Computed values

compound, space group, system, method, remark, result
4H-SiC, -, "point defect Fe_{C}, 4H polytype, quasi-cubic (k) C site, charge +2, 2 unpaired electrons, Fe relaxed off the site", r2SCAN, -, Fe–C distance for the 2nd to 3rd nearest C atoms among the neighbors of Fe and of its initial site 2.33 Å; Fe–C bond-stretching force constant k (2nd–3rd closest C among the neighbours of Fe and of its original site) 1.5 eV/Å²; d(Fe–Si) for the 4th closest Si atom among the neighbours of Fe and of its initial site 2.77 Å; Fe–Si stretching force constant for the 4th nearest Si among the neighbors of Fe and of its initial site -0.7 eV/Å²
C, Fd-3m, "interstitial Fe, neutral, 2 unpaired electrons", HSE06, "from a small supercell, whose images affect the defect strongly", d(Fe–C) to the closest C atom 1.71 Å; Fe–C stretching force constant for the nearest C atom 31.2 eV/Å²; interatomic distance r(Fe–C) to the 2nd through 3rd closest C atoms 1.76 Å; k_stretch(Fe–C) for the 2nd–3rd closest C atoms to Fe 25.0 eV/Å²; distance between Fe and its 4th closest C neighbour 1.81 Å; spring constant along the line from iron to the 4th closest carbon atom 19.5 eV/Å²